Computed values

[PBE] ScAlN2 (space group #156): formation energy = -1.44 eV per atom
[r²SCAN+rVV10] SnGe2SiO8 (space group #6) (remark: doubtful: it includes the strain energy of another functional's geometry): formation energy = -2.14 eV per atom
[r2SCAN] Ir4Pd4Ge3Si5 (space group #6): formation energy = -0.57 eV per atom
[PET-MAD-S 1.6 (machine-learned potential)] eta-AuSn4 (space group #68): formation energy = 0.03 eV per atom; vs experiment: AuSn4 (η, PtSn4 type, Aea2): formation enthalpy -39.5 kJ/mol